First-principles data

According to r2SCAN, ordered Mg0.6Zn0.4Se in I-4m2 ([110] axis strained by +3%, remaining dimensions unchanged) has a mean distance to the nearest neighbour of 2.543 Å, a shortest distance from Se to its first shell of neighbours of 2.497 Å and a longest distance from Se to its first shell of neighbours of 2.589 Å.
At the MS-B86bl level, Ti4TaCo5 in P4/mmm shows a density of states within about 0.2 eV of the Fermi level of 0.704 states/eV per atom, a spin polarisation near the Fermi level of 31.48 % and a largest spin moment on one atom of 1.178 μB.
According to r2SCAN, CdPtSc in I4mm (lattice fixed to that of ScPtAu) has a density of states within about 0.2 eV of the Fermi level of 0.290 states/eV per atom, a mean Fermi velocity of 5.907 10⁵ m/s, a Drude plasma energy (mean over directions) of 4.045 eV, a Drude plasma energy (in the basal plane) of 4.611 eV, a Drude plasma energy (along c) of 2.561 eV and a resistivity times mean free path, ρλ (mean over directions) of 19.37 10⁻¹⁶ Ω m².
At the PBEsol level, PtNiGeSi in Pmc21 shows a computed band gap of 0.00 eV.
According to HSE06, CrIrTa2 in P4/mmm has a volume of 15.2 Å³/atom.
According to PET-OMat-S (machine-learned potential), Hf6NiSb2 in P-62m (lattice fixed to that of Hf6NiGa2) has a lowest optical phonon at the zone centre (negative if imaginary) of 70.21 cm⁻¹.
At the HSE06 level, Be2Cd3Se5 in R3m (lattice fixed to that of Be2Zn3Se5) shows a computed band gap of 2.28 eV.
At the r2SCAN level, BeHgS2 in P-4m2 shows a lattice constant a of 3.711 Å, a lattice constant c of 5.680 Å, a density of 5.810 g/cm³, a mean distance to the nearest neighbour of 2.254 Å and a shortest distance from Hg to another atom of 2.544 Å.
According to PBEsol+DMFT, ZrHfRu in I4mm has a largest lasting moment of a d shell in the paramagnet of 0.112 μB, a largest instantaneous moment of a d shell of 1.467 μB and a mass enhancement of the quasiparticles of 1.049.
At the Stillinger-Weber (force field) level, ordered ZnTe0.5Se0.5 in Cm (+0.8% biaxial strain parallel to (001)) shows an energy relative to the unstrained cell of 0.417 meV/atom and a mean in-plane stress, positive in tension of 0.254 GPa.
According to HLE17, CdCu2Se2SiTe2 in C2 has a hole mass (harmonic mean over directions) of 0.334 m_e.
According to PBEsol, HgSSn in P3m1 has a volume of 24.6 Å³/atom.